First-principles data

1. Mn₂Ge [P6₃/mmc], substitutional arsenic on the manganese site (11-fold site), on 1 of 24 sublattice sites: r²SCAN substitution energy 1.87 eV
2. TiVPt₃Si₅ [P3m1], substitutional silver on the platinum site (site 3 of 3), on 1 of 9 sublattice sites: vdW-DF-C09 (remark: doubtful: it includes the strain energy of another functional's geometry) substitution energy 2.83 eV
3. Pb3Sn2S3Te2 [Cm], As substituting for S (next to 5 Pb and 1 Sn), 1 in 9: optPBE-vdW (remark: doubtful: it includes the strain energy of another functional's geometry) substitution energy 1.61 eV
4. Mn3Co4Pt [P-4m2], Pd substituting for Co (site 3 of 3), 1 in 16: GGA-PBEsol (remark: doubtful: two programs disagree under PBEsol) substitution energy 0.19 eV
5. CdS [Pmmn], substitutional selenium on the sulfur site (site 1 of 2), on 1 of 12 sublattice sites: MACE-MPA-0 (machine-learned potential) substitution energy 0.03 eV
6. Cu3Au-type TaIr₃, substitutional manganese on the tantalum site, on 1 of 8 sublattice sites: LDA (remark: doubtful: it includes the strain energy of another functional's geometry) substitution energy 2.92 eV
7. PtAuAl4 [P4/mmm], Cd substituting for Al, 1 in 16: r²SCAN substitution energy 1.13 eV
8. HfPtSi [Pnma], Ge substituting for Si, 1 in 8: r²SCAN substitution energy 0.58 eV
9. ZrNi₆Al [P4/mmm], substitutional copper on the nickel site (next to 4 Al and 8 Ni), on 1 of 24 sublattice sites: HSE substitution energy -0.22 eV
10. wolframite-type ScTaO₄ [P2/c], substitutional silver on the scandium site, on 1 of 4 sublattice sites: GGA-PBEsol substitution energy 10.38 eV
11. La8Ge3AsTe4 [R-3m], Se substituting for Te (site 2 of 2), 1 in 8: SOGGA (remark: doubtful: it includes the strain energy of another functional's geometry) substitution energy -0.59 eV
12. Ga₆NP₂As₃ [Pm], substitutional oxygen on the nitrogen site, on 1 of 4 sublattice sites: SevenNet-0+D3(BJ) (machine-learned potential) substitution energy -2.34 eV